DFT results

As₂Se₃ (arsenic triselenide) (space group C2/m, #12), vanadium-on-As substitution (3-fold site), 1 in 12 / rVV10 / substitution energy E_sub: -0.52 eV
CuGeO₃ (copper germanate) (space group C2/m, #12) / EV93 (remark: not the ground state) / magnetic moment per atom: 0.20 μB per atom
Ti2Ni2Ga (space group P4/mbm), (100) surface, 10.0 Å film / HSE06 (remark: doubtful: it includes the strain energy of another functional's geometry) / surface energy: 2.39 J/m^2
Ti₂Co(100) surface (space group I4/mmm, #139), 11.8 Å film / PBEsol / average distance from each atom to its closest neighbor: 2.488 Å / distance between the top and bottom atomic planes of the slab: 10.24 Å / minimum atomic pair distance r_min: 2.398 Å
Zr₂NiPdBi₂ (space group Pmm2, #25) / r²SCAN+D3(BJ) / calculated E_gap: 0.00 eV
ordered In₀.₇₅Ga₀.₂₅Se (space group P1̄, #2), Cd-on-In substitution (Cd_In) (site 3 of 3), 1 in 12 / SCAN+rVV10 (remark: doubtful: it includes the strain energy of another functional's geometry) / substitution energy E_sub: 0.78 eV
Sc₉Bi₃C₂N (space group P3̄m1, #164) / optB88-vdW / DOS within ~0.4 eV of E_F: 0.770 states/eV per atom
Ca₂BiSb(112̄0) surface (space group R3m, #160), 4.9 Å film / PBEsol / surface energy: 0.66 J/m^2
MgLaRu₂Ge₂ (space group P4mm, #99), neutral Ge antisite on the Ru site (Ge_Ru), 24-atom cell / optB88-vdW / DOS within ~0.4 eV of E_F: 0.479 states/eV per atom
Mo₃Ru (space group Pm3̄n, #223), Cu-on-Ru substitution (Cu_Ru), 1 in 8 / r²SCAN / DOS within ~0.4 eV of E_F: 0.992 states/eV per atom
In₄GaAlN₆ (space group P3, #143), neutral N self-interstitial (Nᵢ), 36-atom cell / r²SCAN / total spin moment m_s of the cell: 1.074 μ_B / largest local spin magnetic moment μ_spin: 0.298 μ_B
ZrS₂ (zirconium disulfide) (space group R3̄m, #166), two-dimensional (2D) nanosheet, 5 layers / HSE06+D3 / EA: 5.21 eV
PtCuAl4 (space group C2/m), neutral Al vacancy (next to 1 Cu and 3 Pt), 36-atom cell / r²SCAN (remark: doubtful) / DOS within ~0.4 eV of E_F: 0.333 states/eV per atom
LaAg₂Al₂(100) surface (space group P4/nmm, #129), 11.0 Å film / PBEsol / surface energy: 1.25 J/m^2
PdNi₃Se₆ (space group R3, #146), neutral Pd self-interstitial (Pdᵢ), 30-atom cell / HSE06 / DOS within ~0.4 eV of E_F: 0.446 states/eV per atom
U₂Co₂Sn(100) surface (space group P4/mbm, #127), 3.6 Å film / PBEsol / average distance from each atom to its closest neighbor: 2.446 Å / distance between the top and bottom atomic planes of the slab: 2.522 Å / minimum atomic pair distance r_min: 2.430 Å
Ti₄Nb₄Rh (space group I4/mmm, #139), neutral Nb antisite on the Ti site (Nb_Ti), 27-atom cell / rSCAN / DOS within ~0.4 eV of E_F: 1.263 states/eV per atom
BaTiV2O8 (space group C2/m) / r²SCAN / calculated E_gap: 2.77 eV
LaAuZnAs₂ (space group P3m1, #156), Cd-on-Zn substitution (Cd_Zn), 1 in 9 / r²SCAN / substitution energy E_sub: -0.08 eV
HfZrC2 (space group P-3m1), neutral Zr interstitial, 36-atom cell / PBEsol / DOS within ~0.4 eV of E_F: 0.215 states/eV per atom
HgSnBi₂(110) surface (space group Fm3̄m, #225), 5.4 Å film / HSE06 (remark: doubtful: it includes the strain energy of another functional's geometry) / surface energy: 0.14 J/m^2
MnPd₄(001) surface (space group I4/m, #87), 7.8 Å film / PBEsol (remark: not the ground state) / magnetic moment per atom: 0.97 μB per atom
HfRu2Ge (space group Fm-3m) / BLYP (remark: doubtful: it includes the strain energy of another functional's geometry) / E_f: -0.46 eV atom⁻¹
FeAuZn (space group P4/nmm), Al substituting for Fe, 1 in 8 / SevenNet-l3i5 (machine-learned potential) / substitution energy E_sub: -0.60 eV